First-principles data

According to transition-state theory on optB88-vdW//r²SCAN+rVV10 (no better than guessing on published processes), the initial uptake of tetrakis(dimethylamido)molybdenum with no inhibitor on W(110) (bare) against a-Si3N4 terminated by NH2 at 4.3 per nm² and NH at 4.3 per nm² (p_precursor = 10 Pa) (remark: r2SCAN+rVV10 missed its lab check on sticking probabilities; first steps on ideal surfaces, not a film's selectivity; one patch of a glass that a learned potential made; the reference surface relaxed to a lower form; the slab has a lower form; this approach missed its lab check on selectivity; uptake on W(110) may be too high) has a lg of the substrate-to-substrate uptake rate ratio, W(110) divided by Si3N4, T = 150 °C of 3.6, a lg of the substrate-to-substrate uptake rate ratio, W(110) divided by Si3N4, T = 250 °C of 4.2 and a lg of the substrate-to-substrate uptake rate ratio, W(110) divided by Si3N4, T = 350 °C of 4.6.